Computed values

crystal & symmetry & theory & net magnetic moment [μB per atom] \\
\hline
Sn11CdSr4O16 & P1, triclinic & DFT-r2SCAN & 0.00 \\
Be13Ba & P-3, trigonal & DFT-r2SCAN & 0.01 \\